Formula & Symmetry & Method & Remark & Formation energy [eV per atom] \\
\hline
SrMg$_2$AsSb & P3m1 & DFT (PBEsol) & - & -0.84 \\
W$_2$MnS$_4$Se$_2$ & P3m1 & r2SCAN+rVV10 & not the ground state & -0.80 \\
V$_2$RhC & P6$_3$/mmc & HSE06 hybrid DFT & doubtful: it includes the strain energy of another functional's geometry & -0.62 \\
MoNbO4 & P-421m & r2SCAN meta-GGA & - & -2.42 \\